First-principles data

zinc-blende InAs (space group F-43m), Hf on In's site, charge +1 | PBEsol (remark: the host's gap nearly or wholly closes in this functional) | harmonic hafnium–arsenic stretch constant for the 4 closest arsenic atoms 7.3 eV/Å²